{"formula": "monoclinic BiVO4(100) slab", "sg": "C2", "case": "12.6 Å film", "xc": "MS2", "ionisation energy [eV]": 7.8}